compound	case	theory	remark	result
the reaction Ru(Me-amd)2(CO)2* → Ru(Me-amd)2(CO)* + CO* on Ru(0001) precovered with 7.5 O per nm²	1.59 nm² cell, Me-amd: N,N'-dimethylacetamidinate	harmonic transition-state theory on RPBE//rev-vdW-DF2	the barrier may be far too high, as the path may not begin at the reactant's lowest pose; may be too fast, as any rise to the separated fragments isn't counted; the reactant is unbound in this method, so this means little	log10 of the forward rate constant in s⁻¹ (200 °C) 5.3; log10 of the forward rate constant in s⁻¹ (300 °C) 6.7; log10 of the forward rate constant in s⁻¹ (400 °C) 7.7
Rh(hfac)(CO)2(ads) → Rh(CF3C(O)CC(CF3)O)(CO)2(ads) + H(ads) on Rh(211) bearing 5.6 NH per square nanometre	1.78 nm² cell, hfac: hexafluoroacetylacetonate	harmonic transition-state theory on rev-vdW-DF2	this method missed its lab check on clean surfaces' barriers; may be too fast, as any rise to the separated fragments isn't counted	log10 of the forward rate constant in s⁻¹ (200 °C) 1.9; log10 of the forward rate constant in s⁻¹ (300 °C) 3.9; log10 of the forward rate constant in s⁻¹ (400 °C) 5.3; log10 of the reaction probability per collision from the gas (300 °C, if the layer doesn't block it) 0.0
reaction MoH2Cp2* + O* → MoH2(cyclo[CCHCHCHCH])(Cp)* + OH* on Mo(110)	-	harmonic transition-state theory on optB88-vdW//rev-vdW-DF2	the same calculation in rev-vdW-DF2 missed its lab check on barriers; an adsorbate's ring lies on the surface, and has nearly left its metal	log10 of the forward rate constant in s⁻¹ (200 °C, per site at unit coverages) -2.9; log10 of the forward rate constant in s⁻¹ (300 °C, per site at unit coverages) -0.1; log10 of the forward rate constant in s⁻¹ (400 °C, per site at unit coverages) 1.9; log10 of the backward rate constant in s⁻¹ (300 °C, per site at unit coverages) 3.2
the reaction CO2* → CO* + O* on Ir(100)	-	harmonic transition-state theory on rev-vdW-DF2	this method missed its lab check on barriers	log10 of the forward rate constant in s⁻¹ (200 °C) 13.0; log10 of the forward rate constant in s⁻¹ (300 °C) 13.1; log10 of the forward rate constant in s⁻¹ (400 °C) 13.1; log10 of the backward rate constant in s⁻¹ (300 °C, per site at unit coverages) 4.0; log10 of the reaction probability per collision from the gas (300 °C) -1.1